DFT results

DFT-PBE gives Va$_{\mathrm{Sb}}^{0}$ (next to 2 Al and 2 In) in indium gallium aluminum antimonide (In$_2$GaAlSb$_4$) in #25 (32 atoms per supercell) an average outward relaxation of the first-neighbor shell around the defect of -0.085 Å and a maximum displacement of a host atom from its unrelaxed position of 0.706 Å.
DFT (LDA) gives an atomically thin sheet of gallium sulfide (GaS) a conduction band minimum below the vacuum level of 4.24 eV.
DFT-PBEsol gives eta-AuSn$_4$(001) surface in #68 (t$_{film}$ = 6.5 Å) a mean NN distance of 2.697 Å, a film thickness (nucleus to nucleus) of 4.855 Å and a min. internuclear distance of 2.680 Å.
DFT-r2SCAN gives N$_{\mathrm{O}}$ (site 4 of 5) in magnesium zinc oxide (MgZn$_4$O$_5$) in #160 (6.67% N-doped) a net magnetic moment of the simulation cell (spin only) of 1 μB and a max. atomic spin moment m$_s$ of 0.485 μB.
DFT-PBE predicts that pseudobrookite MgTi$_2$O$_5$(001) surface (t$_{film}$ = 10.0 Å) has an E$_{vac}$ − E$_{VBM}$ of 6.13 eV.
r2SCAN+D3(BJ)-ATM predicts that W$_{\mathrm{Nb}}$ in PNbS$_4$ in #82 (1/8 substitution) has an energy of substitution of 1.90 eV.
DFT-PBE predicts that Rh$_2$Co$_3$CuNi$_2$ intermetallic in #42 has an average volume per atom of 12.1 Å^3/atom.
DFT (LDA) gives Va$_{\mathrm{Se}}^{0}$ (site 2 of 2) in Mo$_2$S$_2$TeSe in #156 (supercell size: 36 atoms, reference: pure elements) (remark: doubtful: it includes the strain energy of another functional's geometry) an E$_{form}$ of 3.24 eV.
PBE+D3(BJ) gives the (11$\bar{2}$0) facet of cesium cadmium phosphide (CsCd$_4$P$_3$) in #166 (t$_{film}$ = 8.7 Å) a calculated direct band gap of 0.687 eV.
rev-vdW-DF2 gives the (100) facet of yttrium scandium nitride (YSc$_4$N$_5$) in #12 (t$_{film}$ = 4.7 Å) (remark: doubtful: it includes the strain energy of another functional's geometry) a specific surface energy of 3.36 J m-2.
DFT (LDA) gives GeBi$_2$Te$_4$ in #160 a G$_{VRH}$ of 27.08 GPa, an isotropic Young's modulus in the Voigt–Reuss–Hill (VRH) scheme of 66.85 GPa, a C$_{11}$ of 84.84 GPa, a C$_{12}$ of 21.45 GPa, a C$_{13}$ of 28.60 GPa and a C$_{33}$ of 55.39 GPa.
DFT-HSE06 predicts that SnBiSbTe$_4$ in #160 (remark: doubtful: the step to a band edge, which was taken from another method's bands, may not hold here) has a calculated energy band gap of 0.48 eV.
PBE0@PBE predicts that the (001) facet of hafnium oxide (HfO$_2$) in #61 (t$_{film}$ = 5.1 Å) has a calculated direct band gap of 5.754 eV. In experiments on bulk HfO2 (phase not stated), the smallest direct gap is 5.9 eV.
DFT-PBE predicts that an atomically thin sheet of Sc$_4$Se$_2$TeS$_3$ (remark: doubtful) has an E$_{vac}$ − E$_{VBM}$ of 5.64 eV.
DFT-PBEsol gives MgCdSTe(11$\bar{2}$0) surface in #156 (t$_{film}$ = 4.3 Å) a conduction band minimum below the vacuum level of 3.44 eV.
DFT-PBEsol gives Na$_3$Li$_3$Cl$_4$I$_2$ in #10 a formation enthalpy of -1.67 eV/atom.
DFT-r2SCAN predicts that an atomically thin sheet of MnBiSbTe$_4$ in #160 (layer number N = 1) has an E$_{vac}$ − E$_{VBM}$ of 4.70 eV.
revTPSS gives a neutral As vacancy in GaAlPAs in R3m (28-atom cell) a net magnetic moment of the simulation cell (spin only) of 1 μB and a max. atomic spin moment m$_s$ of 0.209 μB.
DFT-PBE gives In$_6$AlGaAs$_4$Sb$_4$ in #6 a formation enthalpy of -0.19 eV/atom.
DFT-PBEsol gives aluminum indium gallium nitride (Al$_{10}$InGaN$_{12}$) in #12 a K$_0$ of 250 GPa.
DFT-r2SCAN predicts that the (100) facet of indium aluminum arsenide (In$_2$AlAs$_3$) in #119 (t$_{film}$ = 4.2 Å) (remark: doubtful) has a film thickness (nucleus to nucleus) of 2.829 Å.
DFT-PBE gives the (11-20) surface of InGaAs2 in P3m1 (6.3 Å film) a conduction band minimum below the vacuum level of 4.33 eV.
DFT-r2SCAN predicts that Mo(110) surface (t$_{film}$ = 11.1 Å) has an electronic DOS in a window of about ±0.2 eV centered on the Fermi energy of 0.742 states/eV per atom.
PBE+D3(BJ) predicts that Zn$_{\mathrm{Mg}}^{0}$ in magnesium zinc oxide (Mg$_3$ZnO$_4$) in #221 (32 atoms per supercell) has a calculated maximum gap around the Fermi energy of 2.180 eV and a calculated energy gap between occupied and unoccupied states of 2.180 eV.
DFT-PBE predicts that As$_{\mathrm{In}}^{0}$ in platinum indium arsenide (Pt$_5$InAs) in #123 (28 atoms per supercell) has an electronic DOS in a window of about ±0.4 eV centered on the Fermi energy of 0.357 states/eV per atom.
DFT-PBE gives a neutral Ga vacancy in AlGaN2 in P-4m2 (32-atom cell) (remark: doubtful: the cell, or its vacuum, may be too small for this result) a calculated maximum gap around the Fermi energy of 1.447 eV and a calculated energy gap between occupied and unoccupied states of 0.370 eV.
DFT-r2SCAN gives NaAgCO$_3$ in #194 a conduction-band effective mass of 0.47 m₀.
HSEsol gives GeSi$_5$(100) surface in #44 (H-capped slab of thickness 5.8 Å) a calculated energy band gap of 2.14 eV.
rVV10 predicts that Mo$_{\mathrm{i}}^{0}$ in W$_2$Mo$_2$S$_7$Te in #8 (supercell size: 24 atoms, reference: pure elements) (remark: doubtful: the cells may differ in a second way, such as a distortion that only some of them made, so their differences needn't come from the stated change) has an E$_{form}$ of 2.53 eV.
PBE+D3(BJ) gives the (001) surface of rock-salt CsCl in Fm-3m (3.4 Å film) a conduction band minimum below the vacuum level of 0.95 eV.
DFT (LDA) predicts that orthorhombic AgF$_2$ (remark: doubtful: it includes the strain energy of another functional's geometry) has a formation enthalpy of -1.21 eV/atom. Measurements on AgF2 (Pbca) find a formation enthalpy of -86 kcal/mol, or -1.24 eV/atom (298 K).
DFT-r2SCAN predicts that the (100) surface of eta2-AlCu in C2/m (18.9 Å film) has a work function φ of 3.95 eV.